DFT results

ordered Hg0.4Zn0.6S (Imm2), (010) surface plane, 9.9 Å thin film by DFT-LDA => electron affinity (EA) 4.51 eV
Ag4CuZn5 (P4/mmm), (110) surface plane, 8.4 Å thin film by vdW-DF3-opt2 (remark: doubtful: it includes the strain energy of another functional's geometry) => surface energy σ 1.13 J m-2
CaAuF4 (I4/mcm), neutral vacancy on the F sublattice (V_F), 24-atom supercell, referenced to the pure elements by PET-MAD-S 1.6 (machine-learned potential) => defect formation enthalpy ΔHf 2.50 eV
BSi2P (I-42d), Sn substituting for P, 1 in 16 by DFT-LDA (remark: doubtful: it includes the strain energy of another functional's geometry) => energy of substitution 2.73 eV
Zn2Cr3GaSe8 (R-3m), neutral interstitial Ga (Ga_i), simulation box of 28 atoms by r²SCAN (remark: not the ground state; doubtful: the moment doesn't fit the electron count, so bands are partly filled on this k-mesh) => cell spin magnetic moment 18.7 Bohr magnetons, maximum spin magnetic moment on a single atom 3.166 Bohr magnetons
U3ReO12 (Im-3m) by PBEsol+U => maximum spin magnetic moment on a single atom 0.380 Bohr magnetons
ordered Sc3Al0.5Ga0.5O (Fmmm) by SevenNet-l3i5 (machine-learned potential) => polycrystalline transverse sound velocity 2.625 km/s, ΘD (elastic) 340.6 K
Ca3ZnAl3Sn2 (P-62m), (10-10) surface plane, 6.3 Å thin film by r²SCAN => near-Fermi-level density of states (DOS, window half-width ≈ 0.2 eV) 0.589 states/eV per atom
Rb2NaMnH6 (P-3m1), (11-20) surface plane, 11.9 Å thin film by HSE => calculated electronic band gap 1.70 eV
In2Te3 (R-3c), (10-11) surface plane, 12.2 Å thin film by r²SCAN => VBM depth below vacuum 5.30 eV
HfRuGa5 (P4/mmm) by r²SCAN => lattice parameter a 4.179 Å, c lattice constant 6.681 Å
HfTeSe4 (P2/m) by rVV10 => effective mass of electrons 0.16 m₀
CaO4Cl2 (Ccce), isolated sheet, 1-layer slab by DFT-LDA (remark: doubtful) => hole effective mass (harmonic mean over directions) 3.858 m₀
VPd2NiGe2 (P21/m), (100) surface plane, 12.4 Å thin film by HSE => vacuum work function 4.66 eV
Ga6AlBAs8 (Pm), neutral Al-on-Ga antisite (Al_Ga) (site 5 of 6), 64-atom supercell, referenced to the pure elements by PET-OMat-S (machine-learned potential) => defect formation enthalpy ΔHf -0.30 eV
Sc5Pt4Zn (P4/mmm), (110) surface, 9.4 Å film by r2SCAN+rVV10 => calculated electronic band gap 0.00 eV
CrIr (Cmmm), (100) surface plane, 11.4 Å thin film by r²SCAN (remark: doubtful) => near-Fermi-level density of states (DOS, window half-width ≈ 0.2 eV) 0.910 states/eV per atom, spin polarization around the Fermi energy -10.61 %, maximum spin magnetic moment on a single atom 3.419 Bohr magnetons
Cu3Au-type ScIr3, neutral Sc-on-Ir antisite (Sc_Ir), in the scandium-rich limit, using a cell of 32 atoms by r²SCAN => defect formation enthalpy ΔHf -1.03 eV
In2GaBSb4 (Pmm2), neutral Ga-on-In antisite, 32-atom cell by GGA-PBEsol => near-Fermi-level density of states (DOS, window half-width ≈ 0.4 eV) 0.095 states/eV per atom
Nb4Mo (I4/m), (110) surface plane, 10.3 Å thin film by HSE12 (remark: doubtful: it includes the strain energy of another functional's geometry) => surface energy σ 2.56 J m-2
Ca2Pd2Cu, (100) film, about 7 Å thick (on the ordered crystal's own axes), with Ba for the outermost Ca by GGA-PBEsol => mean nearest-neighbour (NN) spacing 2.657 Å, vertical height h between the lowest and highest atoms 7.172 Å, nearest-neighbour distance from a substitution site to the rest of the slab 2.989 Å
TiHf2NbC4 (R3m), (11-20) surface, 6.4 Å film by HSE => calculated electronic band gap 0.00 eV
CaNiAgGe (P4/nmm), substitutional Ga on the Ge site (Ga_Ge), 1/8 substitution by GAM => near-Fermi-level density of states (DOS, window half-width ≈ 0.4 eV) 0.607 states/eV per atom
ordered PtSe1.2Te0.8 (P-3m1), substitutional Nb on the Pt site (Nb_Pt) (next to 3 Se and 3 Te), 1/20 substitution by vdW-DF2 (remark: doubtful: it includes the strain energy of another functional's geometry) => energy of substitution -1.23 eV